Calculated properties

1. zirconium oxide (ZrO2) (P42/nmc, no. 137), zinc interstitial migration, tetragonal, neutral: HSE06 hybrid DFT (remark: The r2SCAN search in the smaller supercell gave a path whose top lies 0.3 eV above this path's highest saddle in that same cell; With this defect the whole of the smaller supercell can distort from the tetragonal structure, and fall in r2SCAN by 1.5 eV) migration barrier (within the (0 0 1) plane) 1.23 eV
2. lanthanum(III) oxide (La2O3) (P-3m1, no. 164), carbon interstitial migration, hexagonal, +4 charge state: HSE06 hybrid DFT migration barrier (within the (0 0 1) plane) 1.46 eV
3. beryllia (BeO) (P63mc, no. 186), v_O-mediated N_O diffusion, wurtzite, -1 charge state: r2SCAN meta-GGA (remark: only the highest hops were relaxed with spin polarisation) migration barrier (at least along [1 -1 0]) 5.07 eV
4. silicon carbide (SiC) (F-43m, no. 216), v_Si-mediated N_Si diffusion, 3C, -1 charge state, unpaired electrons: 2: r2SCAN meta-GGA migration barrier (in all three dimensions) 6.10 eV, top of the highest hop in which the guest moves 6.10 eV